Calculations on TeSe in P3221 (-0.8% equibiaxial strain in (0001)) with DFT (LDA) yield an E(ε) − E(0) of 0.563 meV/atom and a mean biaxial stress (tension positive) of -0.419 GPa. With DFT-PBEsol, we obtain for C3Si2 in R3m (-1% biaxial strain in the (11-20) plane) an E(ε) − E(0) of 3.547 meV/atom and a mean biaxial stress (tension positive) of -5.723 GPa.